DFT results

Calculations on a (010)-oriented GeHfN2O surface [Cc] (d_slab = 6.2 Å) with HSE06 (remark: doubtful: the cells may differ in a second way, such as a distortion that only some of them made, so their differences needn't come from the stated change) yield a calculated E_g of 3.16 eV.
Calculations on a (110) slab of Fe-Pt-Ni compound Fe4PtNi [Pmmm] (d_slab = 4.2 Å) with LDA (remark: doubtful) yield a spin polarization near the Fermi level of -75.00 %.
Calculations on Ge substituting for V in MgCo2V2O8 [C2/m] (1 in 4) with r2SCAN+rVV10 (remark: doubtful: it includes the strain energy of another functional's geometry) yield a ΔE_sub of 3.48 eV.
Calculations on CoH2O5S [C2/c] with vdW-DF-cx (remark: doubtful) yield a calculated largest spacing between adjacent energy levels near the Fermi level of 1.571 eV.
Calculations on AsSbU [P4/nmm] with mBEEF (remark: doubtful: the cells may be in different spin or electronic states, so their differences needn't come from the stated change) yield a magnetic moment per atom of 0.57 μB per atom.
Calculations on the cesium rubidium selenide CsRb3Se12 [P1] with HSE06 yield a calculated E_g of 1.97 eV.
Calculations on a neutral Os-on-Hf antisite in HfOsP [P31m] (27-atom cell, from the pure elements) with HSE06 (remark: doubtful: it includes the strain energy of another functional's geometry) yield an E_f of 3.23 eV.
With AM05, we obtain for a (11-20) slab of La-Ru-Co compound LaRuCo2 [R3m] (d_slab = 4.1 Å) (remark: doubtful: it includes the strain energy of another functional's geometry) a γ_surf of 2.04 J/m2.
Calculations on the thorium zirconium titanium oxide ThZrTiO6 [Cm] with r2SCAN+D3(BJ)-ATM (remark: doubtful) yield an effective mass of electrons of 3.82 mₑ.
With PBEsol, we obtain for Ir replacing Sn in K2NiF4-type Ba2O4Sn (on 1 of 5 sublattice sites) a cell spin magnetic moment of 1 μB and a maximum local spin moment of 0.485 μB.
With rev-vdW-DF2, we obtain for In4S7SeZn2 [Pm] an energy relative to the composition-weighted average of ZnIn2S4 and ZnIn2Se4 in their R3m forms of -2.225 meV/atom.
Calculations on a (110)-oriented Ca2HN surface [Fd-3m] (d_slab = 8.8 Å) with HSE06 yield a slab thickness between the outermost nuclei of 6.946 angstrom and a separation of the closest pair of atoms of 2.202 angstrom.
Calculations on Ba2S4SeSi [Cm] with PBEsol yield an atomic volume of 26.8 Å3/atom.
With SCAN+rVV10, we obtain for a (001) slab of barium indium oxide Ba2In2O5 [C2/m] (d_slab = 11.9 Å) (remark: doubtful: it includes the strain energy of another functional's geometry) a γ_surf of 1.21 J/m2.
With HSE06, we obtain for a (010)-oriented film of Nb-W-Mo compound NbW2Mo (thickness t ≈ 9 Å (ordered-cell indices), V substitution at the outermost Mo sites) a work function φ of 4.71 eV.
Calculations on the V-Mo-Ir compound V4MoIr5 [P4/mmm] with PBEsol yield an atomic volume of 13.7 Å3/atom.